DFT results

r²SCAN+rVV10 gives Cd_Si in sinoite (Si2N2O) (1 out of 16) a substitution energy of 9.14 eV.
PET-MAD-S 1.6 (machine-learned potential) gives BeZnSi2As4 (I-4) an E_f of -0.29 eV/atom.
hybrid DFT (HSE06) predicts that MnPdNi (P-6m2) has a total magnetic moment per atom of 1.80 μ_B/atom.
MS-PBEl gives a neutral Ag vacancy in AgCu4Sn (F-43m) (24-atom cell) a density of states within about 0.4 eV of the Fermi energy of 0.395 states/eV per atom.
mBEEF predicts that Mn substituting for Ta in Ta3Ir (Pm-3n) (1 in 24) has a density of states within about 0.4 eV of the Fermi energy of 0.570 states/eV per atom, a spin polarisation near the Fermi level of 7.24 %, a total magnetic moment per cell of 2.09 μ_B and a maximum site-projected spin moment of 3.067 μ_B.
r²SCAN+SOC predicts that the (110) surface plane of Ta5Ru (P4/mmm) (d_slab = 9.1 Å) has a density of states within about 0.2 eV of the Fermi energy of 1.032 states/eV per atom.
hybrid DFT (HSE06) gives Ni2PdSn4 (P1) (remark: doubtful: it includes the strain energy of another functional's geometry) an E_f of -0.35 eV/atom.
DFT (PBEsol) predicts that Hf2IrSi2 (Immm) has an E_f of -0.99 eV/atom.
DFT (PBEsol) predicts that Ga_Zn (site 2 of 2) in MgZn7O8 (I-4m2) (1 out of 14) has an a of 6.468 Å, a unit-cell parameter c of 9.122 Å, a mean distance between the dopant and its 4 nearest neighbours of 1.890 Å and a volume change per atom of 0.687 %.
DFT (r2SCAN) gives a neutral H interstitial in CaInCl3 (Cmcm) (30-atom cell) a total magnetic moment per cell of 1 μ_B and a maximum site-projected spin moment of 0.174 μ_B.
mBEEF predicts that a neutral H interstitial in Cs3MnH5 (I4/mcm) (36-atom cell) has a total magnetic moment per cell of 19 μ_B and a maximum site-projected spin moment of 4.345 μ_B.
r²SCAN+SOC gives the (100) surface of La4InTe3 (I4/mmm) (12.8 Å film) a density of states within about 0.2 eV of the Fermi energy of 0.409 states/eV per atom.
SevenNet-l3i5 (machine-learned potential) predicts that Au6Ag5Sn (C2/m) (remark: without LO-TO splitting) has a highest phonon wavenumber at q = 0 (without LO–TO splitting) of 150 1/cm.
hybrid DFT (HSE06) predicts that CuCoS2 (R-3m) has a theoretical VBM–CBM gap of 1.31 eV.
DFT (r2SCAN) gives TaMnIrRh (I-4m2) (remark: doubtful: it relaxed to a cell whose proportions differ from the given one's by over 8%) a density of states within about 0.4 eV of the Fermi energy of 0.478 states/eV per atom and a maximum site-projected spin moment of 4.044 μ_B.
hybrid DFT (HSE06) gives RhBi4 (P4/nbm) a theoretical VBM–CBM gap of 0.00 eV. As measured, RhBi4 (hexagonal) has a band gap of 0 eV (a metal, no gap).